F5SrTi in C2/c | r2SCAN meta-GGA | formation energy -3.90 eV/atom
FeO2 in Pbca | r²SCAN+U | formation energy -1.09 eV/atom
AlAs2K2Na in Ibam | r2SCAN meta-GGA | formation energy -0.74 eV/atom
KMnO8S2 in C2/m | r²SCAN+U | formation energy -1.84 eV/atom